According to HSE06 ΔSCF on r2SCAN geometries, an O atom (of a hydroxyl; neighbours Zn at 2.01 Å (which has 4 O), Zn at 2.02 Å (5 O), In at 2.17 Å (6 O); H at 1.002 Å; 1.0 Å from the defect) at an O vacancy holding two H (charge +2; as one H on metal and a hydroxyl; the missing O was bonded to 1 In, 1 Ga and 1 Zn; nearest metals Ga at 1.8 Å, In at 2.4 Å, Zn at 2.5 Å, Zn at 3.0 Å and Ga at 3.6 Å) in InGaZnO4 in the amorphous state (remark: a learned potential made the glass; without the cell's charged background, about 0.2 eV higher per unit of positive charge) has an O 1s XPS binding energy shift vs. the mean over O atoms in the defect-free film of 1.01 eV. According to r2SCAN ΔSCF on r2SCAN+rVV10 geometries, an O atom (in Cl3H2Hf2O3; bonded to H and 2 Hf) of the adsorbed product of the step Hf-O-H* + HfCl4 → Hf-O-HfCl3* + HCl (earlier: HfCl4 binds at O-H and loses Cl as HCl, then H2O replaces the grafted group's Cl with OH, releasing HCl (three times)) on silanol-terminated SiO2 (α-cristobalite, (101) face) with 4.9 single ≡Si–OH sites per nm² (θ = 0.61 nm⁻²) (remark: not checked against measurements; the product may have lower forms) has an O 1s binding energy shift relative to O bonded to 2 H in gas-phase H2O of -1.36 eV, an initial-state component of the O 1s binding energy shift with respect to O coordinated by 2 H atoms in gaseous H2O of 1.29 eV and a final-state relaxation contribution to the O 1s chemical shift from oxygen bonded to 2 hydrogen atoms in the free H2O molecule of -2.65 eV.